First-principles data

- Ti$_4$Ge$_3$Si (P2$_1$/m), point defect H$_{\mathrm{i}}$: DFT-r2SCAN binding energy of one added H atom -0.25 eV, volume that one added H atom takes up 1.3 Å³, change of the cell's net moment with one H atom added 0.00 μB
- LaPd$_2$Ga$_2$ (P4/nmm), point defect H$_{\mathrm{i}}$: DFT-r2SCAN binding energy of one added H atom 0.00 eV, volume that one added H atom takes up 2.7 Å³, change of the cell's net moment with one H atom added 0.00 μB
- Co7NiSi16 (Fm-3m), interstitial H: DFT-r2SCAN binding energy of one added H atom -0.96 eV, volume that one added H atom takes up 2.6 Å³, change of the cell's net moment with one H atom added 0.00 μB
- CoNi$_7$Si$_8$ (P-1), point defect H$_{\mathrm{i}}$: DFT-r2SCAN binding energy of one added H atom -0.79 eV, volume that one added H atom takes up 2.7 Å³, change of the cell's net moment with one H atom added 0.00 μB